Within LDA (VWN), Pt4Mg8YCaSr2 (Cm, no. 8) is found to have a mean density of states in a window of roughly ±0.4 eV centred on EF of 0.544 states/eV per atom.
Within rev-vdW-DF2, Hf replacing Zr in ZnZr2N (R-3m, no. 166) (1 out of 14) is found to have a mean density of states in a window of roughly ±0.4 eV centred on EF of 0.496 states/eV per atom.